DFT results

| compound | symmetry | case | theory | remark | result |
|---|---|---|---|---|---|
| ZnInGaO4 (IGZO) | R3m | Sn-on-In substitution (SnIn), ordered model, charge +1, no free-carrier scattering, 1e20 defects/cm³, averaged over directions | PBEsol (partly with r²SCAN force constants) + T-matrix and Boltzmann transport | the same calculation in r2SCAN missed its lab check on dopants that give free carriers; the real, disordered material conducts heat much less well | lattice thermal conductivity at 300 K with defect scattering from the mass difference only 23.2 W m⁻¹ K⁻¹ |
| AlN (aluminium nitride) | - | C-on-Al substitution (CAl), charge +1, no free-carrier scattering, 1e20 defects/cm³, averaged over directions | r²SCAN + T-matrix and Boltzmann transport | this method missed its lab check on dopants that give free carriers; the defect's scattering is probably a little low | κ_lat at 300 K with the defect modeled as a pure force-constant perturbation 249 W m⁻¹ K⁻¹ |
| 4H-carborundum | P63mc | Ir-on-Si substitution (IrSi), 4H polytype, hexagonal (h) Si site, charge +1, no free-carrier scattering, averaged over directions | r²SCAN + T-matrix and Boltzmann transport | this method missed its lab check on dopants that give free carriers; the defect's scattering is probably a little low; rough, as it's largely extrapolated to long waves | phononic thermal conductivity at 300 K with 1 × 10²¹ defects per cubic centimetre 38.7 W m⁻¹ K⁻¹ |
| sapphire (aluminum(III) oxide) | - | Nb-on-Al substitution (NbAl), charge +2, no free-carrier scattering, 1e20 defects/cm³, averaged over directions | PBEsol (partly with r²SCAN force constants) + T-matrix and Boltzmann transport | the same calculation in r2SCAN missed its lab check on dopants that give free carriers; the defect's scattering is probably a little low; may not be converged in the phonon mesh | κ_lat at 300 K with the defect modeled as a pure force-constant perturbation 29.8 W m⁻¹ K⁻¹ |
| zinc-blende InP | F-43m | Pt on In's site, charge -1, no free-carrier scattering, 1e20 defects/cm³ | r²SCAN + T-matrix and Boltzmann transport | this method missed its lab check on dopants that give free carriers; the defect's scattering is probably a little low; rough, as its electronic state depends on the k-points | κ_lat at 300 K with the defect modeled as a pure force-constant perturbation 22.0 W m⁻¹ K⁻¹ |
| diamond (carbon) | - | Mg interstitial (Mg_i), neutral | HSE06 (partly with r²SCAN force constants) + T-matrix and Boltzmann transport | the same calculation in r2SCAN missed its lab check; from a small supercell, whose images affect the defect strongly | κL at 300 K with 1 × 10¹⁷ defects/cm³ 2590 W m⁻¹ K⁻¹; 300 K lattice thermal conductivity at a defect density of 1E18 cm-3 2380 W m⁻¹ K⁻¹; κL at 300 K with 1 × 10¹⁹ defects/cm³ 1490 W m⁻¹ K⁻¹; lattice thermal conductivity at 300 K for a defect concentration of 1 × 10²⁰ cm⁻³ 580 W m⁻¹ K⁻¹ |
| bixbyite diindium trioxide | - | Ga-on-In substitution (GaIn), S6-symmetric In site, charge +2, no free-carrier scattering | PBEsol (partly with r²SCAN force constants) + T-matrix and Boltzmann transport | the same calculation in r2SCAN missed its lab check on dopants that give free carriers; the defect's scattering is probably a little low; rough, as an atom is too loosely held to be harmonic | κL at 300 K with 1 × 10¹⁷ defects/cm³ 12.8 W m⁻¹ K⁻¹; 300 K lattice thermal conductivity at a defect density of 1E18 cm-3 12.7 W m⁻¹ K⁻¹; κL at 300 K with 1 × 10¹⁹ defects/cm³ 12.0 W m⁻¹ K⁻¹; lattice thermal conductivity at 300 K for a defect concentration of 1 × 10²⁰ cm⁻³ 8.82 W m⁻¹ K⁻¹ |
| rutile tin(IV) oxide | P42/mnm | vanadium-on-Sn substitution, charge +1, no free-carrier scattering, 1e20 defects/cm³, averaged over directions | HSE06 (partly with r²SCAN force constants) + T-matrix and Boltzmann transport | the same calculation in r2SCAN missed its lab check on dopants that give free carriers; the defect's scattering is probably a little low; the change in the bonds probably reaches beyond the atoms calculated; rough, as an atom is too loosely held to be harmonic | κ_lat at 300 K with the defect modeled as a pure force-constant perturbation 35.3 W m⁻¹ K⁻¹ |
| diamond cubic Si | Fd-3m | Mo on Si's site, neutral, 2 unpaired electrons, 1e20 defects/cm³ | r²SCAN + T-matrix and Boltzmann transport | this method missed its lab check; leaves out scattering by the defect's spin or reorientation | lattice thermal conductivity at 300 K with defect scattering from the mass difference only 87.1 W m⁻¹ K⁻¹; κ_lat at 300 K with the defect modeled as a pure force-constant perturbation 101 W m⁻¹ K⁻¹ |
| c-boron nitride | - | Si-on-N substitution (SiN), charge +2, 3 unpaired electrons, no free-carrier scattering, 1e20 defects/cm³ | HSE06 (partly with r²SCAN force constants) + T-matrix and Boltzmann transport | the same calculation in r2SCAN missed its lab check on dopants that give free carriers; the defect's scattering is probably a little low; leaves out scattering by the defect's spin or reorientation; from a small supercell, whose images affect the defect strongly | κ_lat at 300 K with the defect modeled as a pure force-constant perturbation 509 W m⁻¹ K⁻¹ |
| zinc-blende GaAs | F-43m | Ge on Ga's site, charge +1, no free-carrier scattering, 1e20 defects/cm³ | PBEsol (partly with r²SCAN force constants) + T-matrix and Boltzmann transport | the same calculation in r2SCAN missed its lab check on dopants that give free carriers; the defect's scattering is probably a little low | κ_lat at 300 K with the defect modeled as a pure force-constant perturbation 34.1 W m⁻¹ K⁻¹ |
| ZnO (zinc monoxide) | - | Fe-on-Zn substitution (FeZn), charge +1, 5 unpaired electrons, no free-carrier scattering, averaged over directions | PBEsol (partly with r²SCAN force constants) + T-matrix and Boltzmann transport | the same calculation in r2SCAN missed its lab check on dopants that give free carriers; the defect's scattering is probably a little low; leaves out scattering by the defect's spin or reorientation | κL at 300 K with 1 × 10¹⁷ defects/cm³ 46.4 W m⁻¹ K⁻¹; 300 K lattice thermal conductivity at a defect density of 1E18 cm-3 46.3 W m⁻¹ K⁻¹; κL at 300 K with 1 × 10¹⁹ defects/cm³ 46.0 W m⁻¹ K⁻¹; lattice thermal conductivity at 300 K for a defect concentration of 1 × 10²⁰ cm⁻³ 43.0 W m⁻¹ K⁻¹; phononic thermal conductivity at 300 K with 1 × 10²¹ defects per cubic centimetre 29.8 W m⁻¹ K⁻¹ |